First-principles data

An O atom (bonded to 3 Ga; 3.41 Å from the defect) at interstitial H (charge -1; as H on metal; nearest metals Ga at 1.5 Å, In at 2.7 Å, Ga at 2.8 Å, Ga at 3.5 Å and Ga at 3.6 Å) in amorphous InGaO_x (In/Ga = 1/2) was studied in LAK on r²SCAN geometries (remark: such values missed their lab check; a learned potential made the glass; usually not the lowest form at this charge; includes a lasting rearrangement of the glass), where its ¹⁷O quadrupole coupling constant (C_Q) equals 5.96 MHz. The reaction Ga-O-H* + LaCp3 → Ga-O-La(C5H5)2* + CpH (next cycle's ligand exchange; following O-H* + GaMe3 → O-GaMe2* + CH4 and then O-GaMe2* + H2O → O-GaMe(OH)* + CH4 and then O-GaMe(OH)* + H2O → O-Ga(OH)2* + CH4; the grafted Ga is bonded to one O and one OH of the surface) on hydroxylated α-cristobalite SiO<sub>2</sub>(101) (single silanols, 4.9 OH/nm²) (1.63 nm² cell) was studied in r²SCAN+rVV10 (remark: the reference surface relaxed to a lower form; the starting fragment isn't quite the equation's), where its length of the newly formed La–O bond in the product equals 2.52 angstrom. Within harmonic transition-state theory on rev-vdW-DF2, the Langmuir–Hinshelwood step cyclo[CH(O)CH<sub>2</sub>CH<sub>2</sub>CHCHCH<sub>2</sub>CH<sub>2</sub>CH](a) + O(a) → cyclo[CCH(O)CH<sub>2</sub>CH<sub>2</sub>CHCHCH<sub>2</sub>CH<sub>2</sub>](a) + OH(a) over Rh(100) (remark: this method missed its lab check on barriers) is found to have a log10 of the forward rate constant in s⁻¹ at 200 °C, per site at unit coverages of 4.9, a log10 of the forward rate constant in s⁻¹ at 300 °C, per site at unit coverages of 6.3, a log10 of the forward rate constant in s⁻¹ at 400 °C, per site at unit coverages of 7.3 and a log10(k<sub>rev</sub>/s⁻¹) at 300 °C, per site at unit coverages of 0.8. Mg<sub>Si</sub>-B<sub>Si</sub> in 4H-SiC (4H polytype, charge -2, C1 symmetry, local vibrational mode: the 3rd highest of 3, mostly of atoms other than the defect's B, in a phonon gap) was studied in RPBE at r²SCAN's lattice (remark: its lab check passed, but had no case like this), where its ν<sub>harm</sub> equals 651 cm⁻¹.